arsenic on the silicon site near the Si4O5N2/silicon(001) interface (1.6 Å deep in the a-Si4O5N2 layer measured from interface 2, bonded to 1 N and 3 O) was studied in r²SCAN (remark: one site in one model; includes a wider rearrangement of the stack; not converged with the cell's size; the same calculation in HSE06 missed its lab check), where its (+1/0) charge transition level above the Si VBM equals 0.35 eV.

Within rev-vdW-DF2, NH2NH on the Ru(10-15) surface at a p-cymene precoverage of 0.6 molecules nm⁻² (1.69 nm² cell, cymene: p-cymene) (remark: the search may have missed a lower arrangement of the layer) is found to have a Bader charge on the adsorbate (net) of -0.32 e, an adsorption-induced work function change of -0.27 eV and a top harmonic vibrational frequency of the adsorbed species of 3311 1/cm.

The reaction Ga* + 3 F* + en(g) → Ga vacancy + GaF3(en)(g) (en = ethylenediamine) at a top Ga atom (originally bonded to 5 F) on GaF3(01-12) (5-fold-coordinated site) (2.01 nm² surface cell) was studied in r2SCAN+rVV10 (remark: not checked against measurements), where its overall ΔE per removed atom equals 2.59 eV.

A C atom (in C7H20NSi, which has no bond to the surface; bonded to 3 H and Si; C-Si 1.87 Å) of reacted SiMe3(NEt2) (turned into C7H20NSi (with H from the slab, with no bond to the surface)) on hydroxylated anatase TiO2(001) at a terminal OH coverage of 4.7 nm⁻² (at a coverage of 0.78/nm²) was studied in HSE06 ΔSCF on r2SCAN+rVV10 geometries (remark: not checked against measurements; the real surface's full reconstruction is left out; other products may be lower), where its core-level C 1s binding-energy shift (relative to C bonded to 3 H and Si in gaseous SiMe3(NEt2)) equals 1.44 eV.